Calculated properties

monoclinic Cd4MgBeS2Se4 (Cm) was studied in SCAN+rVV10 (remark: doubtful: it includes the strain energy of another functional's geometry), where its enthalpy of mixing ΔH_mix from the P3m1 end members Cd2BeSSe2 and Cd2MgSSe2 equals -1.358 meV atom⁻¹.